{"formula": "α-cristobalite SiO2(101) surface with 4.9 single silanols/nm²", "case": "etch step (*O)2SiF2 + HBr(g) → (*O)SiBrF2 + *OH (HBr breaking the Si-O back bond; once the site has reacted with 1 HF), 1.63 nm² slab model", "xc": "HSE06-D3(BJ)//r²SCAN+rVV10 with a ωB97M-V cluster correction", "remark": "r2SCAN+rVV10 missed its lab check on barriers", "activation barrier (from the adsorbed state) [eV]": 1.64, "transition-state energy (relative to the separated reactants) [eV]": 1.21, "reverse barrier [eV]": 0.93}
{"formula": "hydrogen-covered silicon (001) 2×1 surface", "case": "reaction H* + H* → H2(g) (recombinative desorption) with one atom from each of two neighbouring top atoms that aren't dimerised (SiH-H and GeH-H), lateral cell area of 2.36 nm²", "xc": "r²SCAN+rVV10", "remark": "this method missed its lab check on barriers; a lower path may exist", "activation barrier [eV]": 2.39, "reverse barrier (from the adsorbed products) [eV]": 2.36}